Computed values

Co$_3$Ge$_2$Zn (P6/mmm, #191) by LDA -> formation energy per atom -0.23 eV per atom